Formula & Space group & Case & Theory & Remark & Result \\
\hline
HfNi$_3$ & P6$_3$/mmc & r²SCAN geometry & HSE06 + Boltzmann transport with a constant mean free path & not checked against measurements & transverse orbital magnetoresistance Δρ/ρ (averaged over three axes, with field times mean free path at 100 T nm) 1.3 %; transverse orbital magnetoresistance Δρ/ρ (averaged over three axes, with field times mean free path at 1000 T nm) 49 %; longitudinal orbital magnetoresistance Δρ/ρ (averaged over three axes, with field times mean free path at 100 T nm) 0.34 %; longitudinal orbital magnetoresistance Δρ/ρ (averaged over three axes, with field times mean free path at 1000 T nm) 7.8 % \\
gas-phase reaction La(NEt2)3 → La(NEt2)2 + NEt2 & - & - & r²SCAN-D4//PBE0-D3(BJ) & not checked against measurements & bond dissociation enthalpy at 298 K 311.0 kJ/mol \\
clean Ru(0001) surface & - & reaction HfCp(NMe2)3 → Hf(C5H5)(NMe2)2* + NMe2* (HfCp(NMe2)3 = (cyclopentadienyl)tris(dimethylamido)hafnium) at a full inhibitor layer of acetylacetone (enol) (bound by Hacac → C5H7O2* + ½ H2; 2.5 per nm²), supercell area of 1.57 nm² & rev-vdW-DF2//r²SCAN+rVV10 & not checked against measurements; an unconfirmed saddle; the inhibitors move aside, over an unknown barrier & transition-state energy (relative to the separated reactants) 1.98 eV; activation barrier (from the adsorbed state) 2.84 eV; shift of the transition-state energy by the inhibitor (inhibited less uninhibited surface, each at its best site) 3.75 eV \\
reaction of InF$_3$ with SiH$_4$ to form In(SiH$_3$)F$_2$ and HF in the gas phase & - & - & transition-state theory with Eckart tunneling on ωB97M-V//ωB97X-D3(BJ) & not checked against measurements & log10 of the rate constant in cm³ molecule⁻¹ s⁻¹ (100 °C, high-pressure limit) -24.4; log10 of the rate constant in cm³ molecule⁻¹ s⁻¹ (200 °C, high-pressure limit) -21.9; log10 of the rate constant in cm³ molecule⁻¹ s⁻¹ (300 °C, high-pressure limit) -20.2; log10 of the rate constant in cm³ molecule⁻¹ s⁻¹ (400 °C, high-pressure limit) -18.9 \\
gas-phase reaction [InCl2(SH)]2 → 2 InCl2(SH) & - & - & PBE0-D3(BJ) & not checked against measurements & dissociation enthalpy at 298 K 144.1 kJ/mol; reaction entropy at 298 K and 1 bar 203 J/(mol K) \\
second transition state in the aqueous cleavage of the Si-O bond of SiF-O at a corner of the cage Si4O6, whose other corners bear H (a cluster model of SiO2) by water & - & 3 further explicit waters, in pure water, associative path; at this point: H transfer & ωB97M-V/SMD//B3LYP-D4 & - & Si-O Wiberg bond order (bond to the leaving group) 0.64; intrinsic atomic orbital charge on the central Si 1.93 e; intrinsic atomic orbital charge on the leaving O -1.02 e \\
Ag at the coincidence interface of Cu(111) with Ta-terminated WC-type TaN(0001) & - & one solute atom per 0.66 nm², matched at 4:3 surface cells, rotated by 30°, TaN strained by -0.6% and -0.6% & r²SCAN & this method missed its lab check; an idealized interface, with no sites tried inside the TaN; the host has moments that may be an artifact; the conductor would break within itself first & Rice-Wang change in the work of separation per solute atom (negative if embrittling) (solute on the Cu fracture surface) -0.56 eV; change in the work of separation per area (solute on the Cu fracture surface) -0.14 J/m² \\
nickel–lanthanum neutral-atom pair in isolation & - & lowest-energy electronic state found & scalar-relativistic r²SCAN & - & energy of the next electron configuration found above the lowest (1.6 Å apart) 0.28 eV; energy of the next electron configuration found above the lowest (1.8 Å apart) 0.02 eV; energy of the next electron configuration found above the lowest (2 Å apart) 0.17 eV \\
a-HfO$_2$ slab with 6.7 surface OH per nm² & - & reaction O-H* + BuCN → O-(BuCN·H)* (BuCN = pentanenitrile), supercell area of 1.19 nm² & HSE06-D3(BJ)//r²SCAN+rVV10 & not checked against measurements; one patch of a glass that a learned potential made & reaction energy (from the separated reactants to the adsorbed products) -1.34 eV \\
non-crystalline Si$_3$N$_4$ with areal densities of 4.3 F and 4.3 NH per square nanometre & - & reaction HfCp(NMe2)3 → Hf(C5H5)(NMe2)2* + NMe2* (opening one of the surface's Si-N bonds; HfCp(NMe2)3 = (cyclopentadienyl)tris(dimethylamido)hafnium), supercell area of 1.16 nm² & r²SCAN+rVV10 & its edge-sharing tetrahedra may be unusually reactive; one patch of a glass that a learned potential made; the slab has a lower form & length of the new Hf-N bond in the product 2.10 Å; length of the new N-Si bond in the product 1.71 Å \\
gas-phase conversion of SiF$_4$ to SiF$_3$I via protonolysis by HI with release of HF & - & - & transition-state theory with Eckart tunneling on ωB97M-V//ωB97X-D3(BJ) & this method missed its lab check on rates & log10 of the reaction probability per collision (100 °C, high-pressure limit) -27.7; log10 of the reaction probability per collision (200 °C, high-pressure limit) -22.5; log10 of the reaction probability per collision (300 °C, high-pressure limit) -19.0; log10 of the reaction probability per collision (400 °C, high-pressure limit) -16.6 \\
Ni(tmeda)Cl adsorbed on Si-terminated NiSi2(111) & - & tmeda: tetramethylethylenediamine & rev-vdW-DF2 & - & net Bader charge on the adsorbate -0.48 e; work function change on adsorption (one adsorbate per 1.54 nm²) -1.38 eV; highest harmonic wavenumber of the adsorbate 3055 cm-1 \\